Calculated properties

| Compound | Space group | Case | Functional | Result |
|---|---|---|---|---|
| Zr10Ga6C | P-31m | neutral Zr-site vacancy (V_Zr) (site 2 of 3), 34-atom cell | r2SCAN | average DOS within approximately ±0.4 eV of the Fermi level 0.763 states/eV per atom |
| BaRuIn3 | Pm-3m | neutral Ru vacancy, 40-atom cell | r2SCAN | average DOS within approximately ±0.4 eV of the Fermi level 0.484 states/eV per atom |
| Sc5GeTe5 | P-1 | Br substitutional on Te (Br_Te) (site 3 of 3), 1 in 15 | r2SCAN | average DOS within approximately ±0.4 eV of the Fermi level 0.356 states/eV per atom |
| PtCoNi2B4 | Pm | - | LDA | average DOS within approximately ±0.4 eV of the Fermi level 0.463 states/eV per atom |
| Ba3Pd4Au4 | I-42m | - | HSE06 | average DOS within approximately ±0.4 eV of the Fermi level 0.133 states/eV per atom |
| PuNi2Si2 | I4/mmm | neutral Pu-site vacancy (V_Pu), 40-atom cell | PBEsol | average DOS within approximately ±0.4 eV of the Fermi level 1.601 states/eV per atom; spin polarisation of the electronic states near the Fermi level 5.52 %; net μ_spin per cell 6.189 Bohr magnetons; max. atomic spin moment m_s 4.707 Bohr magnetons |
| ZrCo4Pd | F-43m | - | v2-sregTM | average DOS within approximately ±0.4 eV of the Fermi level 1.150 states/eV per atom; spin polarisation of the electronic states near the Fermi level -69.07 %; max. atomic spin moment m_s 1.573 Bohr magnetons |
| SrCa2Cu2 | P4/mbm | K substituting for Sr, 1 in 6 | PBEsol | average DOS within approximately ±0.4 eV of the Fermi level 0.694 states/eV per atom |
| HfSnZnN | Cmcm | - | HSE06 | average DOS within approximately ±0.4 eV of the Fermi level 0.215 states/eV per atom |
| BaMnGa2Ge | P2/m | As substitutional on Ge (As_Ge), 1 in 6 | HSE06 | average DOS within approximately ±0.4 eV of the Fermi level 0.291 states/eV per atom |
| Ta2NbO6 | P42/mnm | Sc substitutional on Nb (Sc_Nb), 1 in 4 | MS-B86bl | average DOS within approximately ±0.4 eV of the Fermi level 0.311 states/eV per atom |
| ZrNbMo2Cr4C4 | I4mm | - | HSE06 | average DOS within approximately ±0.4 eV of the Fermi level 0.463 states/eV per atom; G_VRH 167.5 GPa; aggregate Young's modulus Y (VRH) 420.2 GPa; ω_max(Γ) of the simulation cell 732.5 cm^-1; mixing energy relative to NbMoCr2C2 and ZrMoCr2C2 in the P4mm structure -0.150 meV/atom; Poisson's ratio (Hill) 0.254 |